Calculated properties

Hg2Ni3O8 [C2/m] / r2SCAN+U / density 8.10 g/cm³ / energy above competing phases 94 meV/atom
hexagonal K7LiTe [P-6m2] / r2SCAN meta-GGA / density 1.22 g/cm³ / cohesive energy 1.48 eV/atom
monoclinic Sc5AsTe5 [C2/m] / r2SCAN+rVV10 / density 5.44 g/cm³ / energy above competing phases 44 meV/atom / cohesive energy 4.78 eV/atom / states at Fermi level 0.43 per eV per atom
tetragonal LaBe2N2 [P4/mbm] / r2SCAN+rVV10 / density 5.24 g/cm³ / energy above competing phases -19 meV/atom / cohesive energy 5.62 eV/atom / states at Fermi level 0.22 per eV per atom
orthorhombic Ca2CuNi2V3O12 [Iba2] / r2SCAN+U / density 4.27 g/cm³ / energy above competing phases 16 meV/atom
YTiRuO6 [Pmn21] / r2SCAN meta-GGA / density 5.42 g/cm³ / energy above competing phases -24 meV/atom / cohesive energy 6.24 eV/atom
NiO2 [C2/m] / r2SCAN+U+rVV10 / density 5.75 g/cm³ / energy above competing phases 207 meV/atom
orthorhombic LaY4Te6 [Cmcm] / r2SCAN+rVV10 / density 6.11 g/cm³ / energy above competing phases 21 meV/atom / cohesive energy 5.01 eV/atom / states at Fermi level 0.38 per eV per atom
Cs2NaCdBiTe [Pmc21] / r2SCAN+rVV10 / density 5.44 g/cm³ / energy above competing phases 174 meV/atom / cohesive energy 2.18 eV/atom
Sc2MoC2N [P63/mmc] / r2SCAN meta-GGA / density 5.56 g/cm³ / energy above competing phases 14 meV/atom / cohesive energy 6.64 eV/atom / states at Fermi level 0.58 per eV per atom
hexagonal Cu3Ge2Sb [P63/mmc] / r2SCAN meta-GGA / density 7.60 g/cm³ / energy above competing phases 112 meV/atom / cohesive energy 3.55 eV/atom / states at Fermi level 0.38 per eV per atom
thortveitite-type Y2Si2O7 / r2SCAN meta-GGA / density 4.01 g/cm³ / energy above competing phases -23 meV/atom / cohesive energy 6.91 eV/atom; vs expt.: density 4.02 g/cm³ (β, theoretical (X-ray) density)
rhombohedral WMo3Te8 [R3m] / r2SCAN+rVV10 / density 7.99 g/cm³ / energy above competing phases 11 meV/atom / cohesive energy 4.12 eV/atom
orthorhombic B6As2P [Fddd] / r2SCAN+rVV10 / density 3.70 g/cm³ / energy above competing phases 51 meV/atom / cohesive energy 5.48 eV/atom
tetradymite-type Sb2Te2Se / r2SCAN+rVV10 / density 6.18 g/cm³ / energy above competing phases -12 meV/atom / cohesive energy 2.86 eV/atom
YTc2Si2 [I4/mmm] / r2SCAN+rVV10 / density 6.68 g/cm³ / energy above competing phases 65 meV/atom / cohesive energy 6.11 eV/atom / states at Fermi level 0.88 per eV per atom
rhombohedral Y9Bi2Te8 [R-3m] / r2SCAN+rVV10 / density 6.34 g/cm³ / energy above competing phases 58 meV/atom / cohesive energy 4.86 eV/atom / states at Fermi level 0.38 per eV per atom
Co2AlSi2 [P-4c2] / r2SCAN meta-GGA / density 5.42 g/cm³ / energy above competing phases 253 meV/atom / cohesive energy 4.71 eV/atom / states at Fermi level 0.29 per eV per atom
tetragonal Hf2TiGeO8 [I-4] / r2SCAN meta-GGA / density 8.00 g/cm³ / energy above competing phases 2 meV/atom / cohesive energy 6.86 eV/atom
trigonal GeSiH3 [P-3] / r2SCAN+rVV10 / density 2.58 g/cm³ / cohesive energy 3.13 eV/atom
Li3ScTi4Co2Ni3Ge5 [C2] / r2SCAN+rVV10 / density 6.37 g/cm³ / energy above competing phases 17 meV/atom / cohesive energy 4.72 eV/atom
monoclinic Be3GePN5 [P21] / r2SCAN meta-GGA / density 4.00 g/cm³ / energy above competing phases 6 meV/atom / cohesive energy 5.26 eV/atom
rhombohedral AgCu3O2 [R-3m] / r2SCAN+U / density 6.49 g/cm³
Zn7(CN2)6(OH)F [Cm] / r2SCAN+rVV10 / density 3.43 g/cm³ / energy above competing phases 31 meV/atom / cohesive energy 4.73 eV/atom
hexagonal Tm2PdSi3 [P6/mmm] / r2SCAN meta-GGA / density 7.83 g/cm³ / energy above competing phases -55 meV/atom / states at Fermi level 0.33 per eV per atom
monoclinic La2BiV2O8(PO4) [C2/c] / r2SCAN meta-GGA / density 5.81 g/cm³ / energy above competing phases 35 meV/atom / cohesive energy 6.03 eV/atom
monoclinic SrCa3Al2Ge2O12 [Pm] / r2SCAN+rVV10 / density 4.77 g/cm³ / energy above competing phases 100 meV/atom / cohesive energy 5.66 eV/atom / states at Fermi level 0.36 per eV per atom
triclinic KMnTe3 [P-1] / r2SCAN+rVV10 / density 5.07 g/cm³ / energy above competing phases 147 meV/atom / cohesive energy 2.91 eV/atom / states at Fermi level 0.34 per eV per atom
CrSi2-type WAl2 / r2SCAN meta-GGA / density 8.67 g/cm³ / energy above competing phases 162 meV/atom / cohesive energy 5.07 eV/atom / states at Fermi level 0.73 per eV per atom
trigonal MgHf2CoNi2Sb3 [P3m1] / r2SCAN meta-GGA / density 9.24 g/cm³ / energy above competing phases 14 meV/atom / cohesive energy 4.66 eV/atom
ilmenite NiTiO3 [R-3] / r2SCAN meta-GGA / density 5.13 g/cm³ / energy above competing phases -7 meV/atom / cohesive energy 6.05 eV/atom; vs expt.: density 5.097 g/cm³
In2Te5(I) [Cc] / r2SCAN+rVV10 / density 5.87 g/cm³ / energy above competing phases -6 meV/atom / cohesive energy 2.85 eV/atom